With Meep, on r2SCAN, we obtain for LiMn2Al8 (space group P21/c) (gap: HSE06, wavelength: 248, period: 100, width: 30, height: 150) a wire-grid extinction ratio at 248 nm of 24.7 dB and a wire-grid transmittance at 248 nm of 57 %.
With Meep, on r2SCAN, we obtain for InSb2Te (space group P-3m1) (gap: HSE06, wavelength: 248, period: 100, width: 30, height: 150) a wire-grid extinction ratio at 248 nm of 26.1 dB and a wire-grid transmittance at 248 nm of 49 %.
Calculations on bixbyite indium oxide with Meep, on r2SCAN with the gap of HSE06 yield a wire-grid extinction ratio at 248 nm of 7.2 dB and a wire-grid transmittance at 248 nm of 73 %.
Calculations on GaRuO4 (space group P21/c) with Meep, on r2SCAN with the gap of HSE06 yield a wire-grid extinction ratio at 248 nm of 14.9 dB and a wire-grid transmittance at 248 nm of 48 %.
With Meep, on r2SCAN, we obtain for MnPtAl (space group P63/mmc) a wire-grid extinction ratio at 248 nm of 24.9 dB and a wire-grid transmittance at 248 nm of 44 %.
With Meep, on r2SCAN with the gap of HSE06, we obtain for Fe(SCN)2 (space group C2/m) a wire-grid extinction ratio at 248 nm of 7.3 dB and a wire-grid transmittance at 248 nm of 75 %.
Calculations on AgCr3O8 (space group C2/m) with Meep, on r2SCAN+U with the gap of HSE06 yield a wire-grid extinction ratio at 248 nm of 32.8 dB and a wire-grid transmittance at 248 nm of 45 %.
Calculations on YPd2Si2 (space group I4/mmm) (gap: HSE06, wavelength: 248, period: 100, width: 30, height: 150) with Meep, on PBEsol yield a wire-grid extinction ratio at 248 nm of 31.9 dB and a wire-grid transmittance at 248 nm of 44 %.
With Meep, on r2SCAN+rVV10, we obtain for Er7Ni2Te2 (space group Imm2) a wire-grid extinction ratio at 248 nm of 29.3 dB and a wire-grid transmittance at 248 nm of 44 %.
Calculations on Y2Zn17 (space group R-3m) with Meep, on r2SCAN yield a wire-grid extinction ratio at 248 nm of 22.3 dB and a wire-grid transmittance at 248 nm of 57 %.
With Meep, on r2SCAN, we obtain for LiYSn (space group P-62m) a wire-grid extinction ratio at 248 nm of 23.5 dB and a wire-grid transmittance at 248 nm of 44 %.
With Meep, on r2SCAN+U with the gap of HSE06, we obtain for CaMo2O4 (space group Fd-3m) a wire-grid extinction ratio at 248 nm of 7.1 dB and a wire-grid transmittance at 248 nm of 77 %.
Calculations on Gd2Ni2Pb (space group Cmmm) with Meep, on r2SCAN yield a wire-grid extinction ratio at 248 nm of 23.3 dB and a wire-grid transmittance at 248 nm of 47 %.
Calculations on MnVO4 (space group Cmcm) with Meep, on r2SCAN with the gap of HSE06 yield a wire-grid extinction ratio at 248 nm of 9.6 dB and a wire-grid transmittance at 248 nm of 71 %.
Calculations on Ba2CuO3 (space group Immm) with Meep, on r2SCAN+rVV10 with the gap of HSE06 yield a wire-grid extinction ratio at 248 nm of 5.9 dB and a wire-grid transmittance at 248 nm of 72 %.
With Meep, on r2SCAN, we obtain for Ta6C3N (space group R3) a wire-grid extinction ratio at 248 nm of 34.0 dB and a wire-grid transmittance at 248 nm of 44 %.
With Meep, on r2SCAN, we obtain for La3ZrPd12 (space group P4/mmm) a wire-grid extinction ratio at 248 nm of 30.9 dB and a wire-grid transmittance at 248 nm of 50 %.
Calculations on NaSr3IrO6 (space group R-3c) with Meep, on r2SCAN yield a wire-grid extinction ratio at 248 nm of 3.2 dB and a wire-grid transmittance at 248 nm of 89 %.
With Meep, on r2SCAN, we obtain for Pd6Ag3Ge (space group P21/m) a wire-grid extinction ratio at 248 nm of 18.9 dB and a wire-grid transmittance at 248 nm of 42 %.
Calculations on Rh7Ge (space group Cmmm) with Meep, on r2SCAN yield a wire-grid extinction ratio at 248 nm of 21.9 dB and a wire-grid transmittance at 248 nm of 50 %.
With Meep, on r2SCAN, we obtain for Sc4Bi3Se (space group Cmmm) a wire-grid extinction ratio at 248 nm of 27.9 dB and a wire-grid transmittance at 248 nm of 45 %.
Calculations on lithium chromium titanate (LiCrTiO4) (space group P4322) with Meep, on r2SCAN+U with the gap of HSE06 yield a wire-grid extinction ratio at 248 nm of 3.1 dB and a wire-grid transmittance at 248 nm of 89 %.
Calculations on K2Cu2Te5 (space group Cmcm) with Meep, on r2SCAN+rVV10 yield a wire-grid extinction ratio at 248 nm of 34.4 dB and a wire-grid transmittance at 248 nm of 44 %.
With Meep, on r2SCAN+U with the gap of HSE06, we obtain for alpha-manganese molybdate (gap: HSE06, wavelength: 248, period: 100, width: 30, height: 150) a wire-grid extinction ratio at 248 nm of 3.2 dB and a wire-grid transmittance at 248 nm of 89 %.
Calculations on NaNi4H7 (space group I4/mmm) with Meep, on r2SCAN yield a wire-grid extinction ratio at 248 nm of 8.1 dB and a wire-grid transmittance at 248 nm of 57 %.
Calculations on Th3UN6 (space group R-3) (gap: own, wavelength: 248, period: 100, width: 30, height: 150) with Meep, on r2SCAN yield a wire-grid extinction ratio at 248 nm of 51.2 dB and a wire-grid transmittance at 248 nm of 41 %.
With Meep, on r2SCAN with the gap of VASP's G0W0@r2SCAN, we obtain for Sr2FeTaO6 (space group P21/c) (gap: G0W0, wavelength: 248, period: 100, width: 30, height: 150) a wire-grid extinction ratio at 248 nm of 27.9 dB and a wire-grid transmittance at 248 nm of 47 %.
With Meep, on r2SCAN, we obtain for PrMgPt (space group P-62m) a wire-grid extinction ratio at 248 nm of 22.9 dB and a wire-grid transmittance at 248 nm of 45 %.
Calculations on triclinic CuWO4 (space group P-1) (gap: own, wavelength: 248, period: 100, width: 30, height: 150) with Meep, on r2SCAN yield a wire-grid extinction ratio at 248 nm of 25.6 dB and a wire-grid transmittance at 248 nm of 47 %.
Calculations on Pd7Ag (space group Fm-3m) with Meep, on r2SCAN yield a wire-grid extinction ratio at 248 nm of 18.1 dB and a wire-grid transmittance at 248 nm of 43 %.
With Meep, on r2SCAN, we obtain for Hf6ON (space group R-3) a wire-grid extinction ratio at 248 nm of 23.6 dB and a wire-grid transmittance at 248 nm of 44 %.
Calculations on gamma-titanium aluminide with Meep, on r2SCAN yield a wire-grid extinction ratio at 248 nm of 37.3 dB and a wire-grid transmittance at 248 nm of 43 %.